harmonic transition-state theory on r²SCAN+rVV10//rev-vdW-DF2 gives Ni(CH$_2$CHCH$_2$)$_2$* → Ni(CH$_2$CHCH$_2$)* + CH$_2$CHCH$_2$* on Ni-precovered, Si-terminated NiSi$_2$(111) (15.6 Ni/nm²) (in-plane cell area 1.15 nm²) (remark: the same calculation in rev-vdW-DF2 missed its lab check on clean surfaces' barriers; an earlier saddle may be higher) a log10 of the backward rate constant in site⁻¹ s⁻¹ at 300 °C and unit coverages of 10.7 and a log10 of the reaction probability per gas-surface collision at 300 °C of 0.0. HSE06 gives interstitial H near the HfO$_2$/GaN(0001) interface (in a-HfO$_2$, 3.9 Å from interface 1 with the Ga face (0001) of GaN, relaxed with 1 O bond(s) at charge +1 and 3 Hf bond(s) at charge -1) (remark: one site in one model) a total spin moment in charge state +1 of 0.00 μ_B, a shortest interatomic distance from the H atom to a bonded neighbour, O, charge state +1 of 0.970 Å and an IAO partial charge on H (charge state +1) of 0.38 e. harmonic transition-state theory on RPBE//rev-vdW-DF2 predicts that the reaction HCOOH* → CHOH* + O* on Ru(0001) precovered with 1.3 (Cp) per nm² (1.59 nm² cell) (remark: any barrier to entering the layer is left out) has a decadic logarithm of the reactive sticking coefficient at 300 °C in the absence of blocking by the layer of -12.4. r²SCAN predicts that an O atom (bonded to 1 In, 2 Ga and 1 Zn; to 2 Ga and 1 Zn without the defect; 3.82 Å from the defect) at an O vacancy (charge +2; the missing O was bonded to 1 In, 2 Ga and 1 Zn; nearest metals Zn at 2.4 Å, Ga at 2.5 Å, In at 2.8 Å, Ga at 2.9 Å and Ga at 3.5 Å) in amorphous phase of In-Ga-Zn-O with 3:2:1 cation stoichiometry (remark: not checked against measurements; a learned potential made the glass; without the cell's charged background, about 0.2 eV higher per unit of positive charge; with the core hole its sign may differ) has an initial-state O 1s core-level binding energy shift relative to the O average in the defect-free film of 0.47 eV and an initial-state O 1s core-level binding energy shift relative to the same atom in the defect-free structure of 0.00 eV. ωB97X-D3(BJ) predicts that the product complex of the gas-phase ligand exchange Pt(CH3)2(cod) + BCl3 → Pt(CH3)(cod)Cl + BCl2CH3 (singlet; cod: 1,5-cyclooctadiene) has a Pt–C distance (bond broken in the reaction) of 4.65 Å, a Mayer bond order of the reaction's scissile Pt–C bond of 0.00, a B–Cl distance (bond broken in the reaction) of 3.19 Å, a Mayer bond order of the reaction's scissile B–Cl bond of 0.06, a Pt–Cl separation for the bond created by the reaction of 2.32 Å and a Pt-Cl Mayer bond order (bond formed by the reaction) of 0.73. r²SCAN+rVV10//rev-vdW-DF2 predicts that the surface reaction AlH3Br* + ZrBr3* → ZrHBr3* + AlH2Br* on Al-terminated D0_23-ZrAl3(110) (remark: the same calculation in rev-vdW-DF2 missed its lab check) has an E$_a$ relative to separately adsorbed reactants of 0.09 eV. PBEsol (partly with r²SCAN force constants) + T-matrix and Boltzmann transport gives a substitutional Se impurity at the O site in α-alumina (defect charge +4, off-center Se resembling an interstitial next to a vacancy, scattering by free carriers excluded, mean over crystal directions) (remark: the same calculation in r2SCAN missed its lab check on dopants that give free carriers; the defect's scattering is probably a little low) a defect concentration n$_d$ that lowers κ$_L$ by 10% at 300 K of 1.1e+19 cm⁻³ and a defect concentration n$_d$ that lowers κ$_L$ by 50% at 300 K of 1.7e+20 cm⁻³. r²SCAN predicts that an O atom (neighbours Ga at 1.79 Å (which has 3 O), Zn at 1.92 Å (4 O), In at 2.22 Å (6 O); 2.28 Å from the defect) at an O vacancy holding one H (charge +1; as H on metal; the missing O was bonded to 1 In, 1 Ga and 1 Zn; nearest metals Ga at 1.9 Å, In at 2.1 Å, Zn at 2.2 Å, Ga at 3.5 Å and Zn at 3.6 Å) in amorphous phase of In-Ga-Zn-O with 1:4:1 cation stoichiometry (remark: such values missed their lab check; a learned potential made the glass) has a nuclear quadrupole coupling constant C_Q of ¹⁷O of 5.44 MHz and a η (EFG) of 0.50. r²SCAN-D4/SMD//B3LYP-D4 with no outer waters gives the aqueous conversion of [TiCl(OH)3(H2O)2]⁻ (distorted octahedral, doublet) to [TiCl(OH)3]⁻ (tetrahedral, doublet) (reaction balanced with liquid water) (remark: not checked against measurements) a standard Gibbs free energy change at 25 °C of 1.8 kJ/mol. ωB97M-V/SMD//B3LYP-D4 gives H$_3$PO$_4$-mediated Mo–O bond scission in the MoO$_3$ model cluster MoO$_2$(OH)-OMoO$_2$OH in water (explicit solvation by 2 further H2O, 1 mol dm⁻³ etchant, mechanism in which the metal first coordinates the new ligand) (remark: this method missed its lab check; includes the metal's uptake of water; the metal may hold too few waters; forms with a further bridge, which can be much lower, were left out) a Gibbs energy ΔG of the post-reactive complex relative to the reactants at infinite separation (25 °C) of -1.0 kJ/mol. CCSD(T)//ωB97X-D3(BJ) predicts that the gas-phase protolysis SiHCl(NH2)2 + NH3 → SiH(NH2)3 + HCl (remark: the same calculation in ωB97M-V missed its lab check on activation energies) has a H(TS) − ΣH(isolated starting reactants) at 298 K for step 2 of 2 on the singlet path of 13.0 kJ/mol. r²SCAN on r²SCAN+rVV10 geometries gives a surface Ir atom (bonded to 9 Ir, and to Co of the adsorbate; 1.2 Å below the adsorbate-free surface's top heavy atom) beside intact adsorbed CoCp(CO)2 on Ir(111)-(2×2)-O (θ = 1/4, fcc sites) (at a coverage of 0.98/nm²) (remark: at best metastable, as a reacted form is lower; a bond of the surface opens) a ground-state Bader charge of Ir of -0.08 e and a Q$_{Bader}$ of Ir (final state, incl. core-hole charge) of -0.24 e. r²SCAN gives an In atom (bonded to 6 O; 2.83 Å from the defect) at interstitial H (charge -1; as a hydroxyl; nearest metals Zn at 2.6 Å, In at 2.7 Å, Ga at 2.8 Å, Zn at 2.8 Å and In at 2.8 Å) in amorphous phase of In-Ga-Zn-O with 5:1:6 cation stoichiometry (remark: such values missed their lab check, which had only other elements; a learned potential made the glass; it may ionize in a larger cell; metals trap two of the electrons, and in HSE06 such forms are almost never as stable as charge +1) a ¹¹⁵In quadrupolar coupling constant C_Q of 204 MHz and a η (EFG) of 0.86. rev-vdW-DF2 gives an ordered monolayer of the thiol C11H24OS (R-SH → RS* + ½ H2, R = 11-hydroxyundecyl) on bare RuAl(110) (3.99 molecules per nm², 1 per cell) (remark: this kind of calculation missed its lab check; r2SCAN+rVV10's magnetism here may be an artefact) a film thickness from the topmost atom of the uncoated substrate to the topmost atom of the monolayer, ignoring hydrogen of 12.5 Å. DD-PBE0 on HSE06 geometries predicts that a Ga monovacancy in β-gallium oxide (C2/m) (charge +1, spin 1, on the Ga site with 4 O at a mean 1.84 Å, about C1 symmetry, nucleus: O with 1 O at 1.31 Å and 1 Ga at 2.17 Å, 6.62 Å from the atom with the most spin) (remark: a lower, rearranged state exists; the state is in doubt) has a Fermi contact hyperfine coupling a$_{iso}$ of ¹⁷O of -26.6 MHz, an axial component of the ¹⁷O hyperfine tensor, (A∥ − A$_{iso}$)/2 of -50.5 MHz, a ¹⁷O nuclear quadrupole coupling e²Qq/h of 16.0 MHz and a spin density integrated over the atom's Voronoi cell of 0.584 electrons. transition-state theory on PBEsol gives an individual Fe adatom at the Rh(111) B-step with triangular microfacets (remark: the same calculation in r2SCAN+rVV10 missed its lab check on barriers) a per-path rate constant for interlayer hopping down the step at 25 °C of 4.5 s⁻¹, a per-path rate constant for interlayer hopping down the step at 100 °C of 1000 s⁻¹, a per-path rate constant for interlayer hopping down the step at 250 °C of 510000 s⁻¹ and a per-path rate constant for interlayer hopping down the step at 400 °C of 1.6e+07 s⁻¹.